Simulation summary

We ran PBEsol on HfNi2Si2 (space group Fmmm) and found that its incompressibility is 192 GPa.

We ran PET-OMAD-S (machine-learned potential) on TaTiC2 (space group P4/mmm) and found that its incompressibility is 271 GPa.

We ran PET-OMAD-S (machine-learned potential) on PbMg$_3$Se$_4$ (space group Pm$\bar{3}$m) and found that its incompressibility is 54 GPa.

When NiAs-type RhTe is calculated with PET-OMAD-S (machine-learned potential), the incompressibility is 135 GPa.

We ran PBEsol on CsCl (space group P63/mmc) and found that its incompressibility is 11 GPa. In experiments on CsCl (CsCl structure, Pm-3m), the bulk modulus is 17.3 GPa (300 K).

We ran PBEsol on Sc2AlN3 (space group P-3m1) and found that its incompressibility is 225 GPa.

We ran PBEsol on MoWSi$_4$ (space group P4/mmm) and found that its incompressibility is 226 GPa.

When Ru$_2$YGe$_2$ (space group I4/mmm) is calculated with PET-OMAD-S (machine-learned potential), the incompressibility is 136 GPa.

When MoTiN (space group R3m) is calculated with PBEsol, the incompressibility is 244 GPa.

When VZrTiN3 (space group I4mm) is calculated with PET-OMAD-S (machine-learned potential), the incompressibility is 254 GPa.

We ran r²SCAN on RuVWTa (space group F$\bar{4}$3m) and found that its incompressibility is 269 GPa.

When Ni$_2$Lu Laves phase is calculated with PET-OMAD-S (machine-learned potential), the incompressibility is 133 GPa.

We ran PBEsol on VNb$_2$CN$_2$ (space group P$\bar{6}$m2) and found that its incompressibility is 317 GPa.

When NaP$_3$ (space group R$\bar{3}$m) is calculated with PBEsol, the incompressibility is 13 GPa.

When MoSTe (space group F$\bar{4}$3m) is calculated with PET-OMAD-S (machine-learned potential), the incompressibility is 63 GPa.

When TaAs (space group Fdd2) is calculated with PBEsol, the incompressibility is 192 GPa.